Simulation summary

We ran r²SCAN+rVV10 on butyltrihydroxysilane adsorbed on amorphous Si3N4, surface groups: 4.3 NH2/nm² + 4.3 NH/nm² (A = 1.16 nm² per cell) (remark: one patch of a glass that a learned potential made; the slab has a lower form) and found that its minimum H(molecule)–N(surface) distance is 1.81 Å, its minimum O(molecule)–H(surface) distance is 2.09 Å, its maximum O-H bond elongation upon adsorption is 4 % and its Q_Bader(adsorbate) is -0.10 e.